According to r2SCAN, CaPdP (Amm2) has a density of states N(E) averaged over approximately EF ± 0.4 eV of 0.414 states/eV per atom.
At the r2SCAN level, the point defect v_{Mo}^{0} in ordered W0.75Mo0.25 (I4/mmm) (supercell size: 32 atoms, chemical potential limit: W-rich) shows a formation enthalpy of 3.72 eV.